[r2SCAN meta-GGA] Pb in Im-3m, +0.5% uniaxial strain along [001]: DOS near EF (about ±0.2 eV) = 0.569 states/eV per atom, Fermi-surface average of vF = 13.61 10⁵ m/s, strain-induced change in total energy = -0.109 meV atom⁻¹, uniaxial stress (tension positive) = -0.195 GPa
[SevenNet-l3i5+D3(BJ) (machine-learned potential)] Hf2TeOH2Br2 in Pm (remark: without LO-TO splitting): highest optical phonon frequency at Γ = 1934 cm⁻¹
[evGW@r2SCAN] hexagonal BaGe3O4 in P-62c: theoretical smallest direct gap = 3.728 eV
[DFT-LDA] trigonal Sn2TiS6 in P-31m: volume = 20.5 Å3/atom
[rVV10] monoclinic ZrPtS4 in P2/m: volume = 21.1 Å3/atom
[r2SCAN meta-GGA] hexagonal LaNiSb in P63/mmc, +3.6% biaxial strain in the (10-10) plane: volume = 24.6 Å3/atom
[RPA@r2SCAN] orthorhombic Sr2SnP2 in Immm: formation energy = -0.84 eV per atom
[GGA-PBEsol] orthorhombic NiCu3O6 in Cmmm: DOS near EF (about ±0.2 eV) = 0.783 states/eV per atom, spin polarization near the Fermi level = -1.50 %, maximum site-projected spin moment = 0.543 μB